Simulation summary

Formula  Symmetry  Functional  Resistivity times mean free path along worst axis [×10⁻¹⁶ Ω m²]
hexagonal ScIr3B3  No. 176  r2SCAN  53.6
tetragonal Y5Rh2Te  No. 140  r2SCAN  33.2
orthorhombic CaCuGe2  No. 63  r2SCAN  74.4
orthorhombic Bi2MgO5  No. 63  r2SCAN  312
ErCuAs2  P4/nmm  r2SCAN  276
rhombohedral CaPt2Ga  No. 166  r2SCAN  23.6
tetragonal Ta5NbRh2  No. 115  r2SCAN  18.3
tetragonal Y2ScZr  No. 99  r2SCAN  27.6
hexagonal Mg5Rh2  No. 194  r2SCAN  27.7
Ti4Cu2Ga5  P2/m  r2SCAN  36.4
tetragonal PdAuSn4  No. 123  r2SCAN  11.7
orthorhombic Mg2Cu4Ga3  No. 64  r2SCAN  14.6
monoclinic Tb2FeSi2  No. 12  r2SCAN  76.1
trigonal discandium carbide  No. 164  r2SCAN  55.4
monoclinic Ca8Pd2Pt  No. 8  r2SCAN  40.9
orthorhombic Ni4GaGe  No. 26  r2SCAN  30.0